Simulation summary

formula	system	method	remark	result
palladium (111) surface, bare before adsorption, with 7.6 × 10¹⁴ F atoms/cm² adsorbed	removal of one surface atom as PdF2(g), lateral cell area of 0.79 nm²	RPBE//r2SCAN+rVV10	not checked against measurements; a rebuilt layer, which a real surface needn't reach; an upper bound; its electronic state is in doubt; r2SCAN+rVV10's magnetism here may be an artefact	energy required for removal at the least strongly held site found, any ligands being taken from the surface 2.05 eV
HfO2 with an interfacial layer of SiO2 on Si0.75Ge0.25(001) strained to match silicon	Si atom (bonded to 1 H at 1.48 Å, 2 Si at 2.32 to 2.33 Å and 1 Ge at 2.38 Å; bonded to the added H; 1.6 Å into the Si0.75Ge0.25 from the Si0.75Ge0.25/SiO2 interface at the channel's upper face) at a Si vacancy with added 2 H (charge -1; spin moment 1 μB; 2.5 Å into the Si0.75Ge0.25 from the Si0.75Ge0.25/SiO2 interface at the channel's upper face) in a stack	HSE06 ΔSCF	atoms' shifts narrowly missed their lab check; one small model of the interface; the alloy is an ordered stand-in; the mean of any spin-split line; the frozen core made Si's shifts 12% too large in test molecules	Si 2p binding energy shift with respect to the same atom without the defect -0.34 eV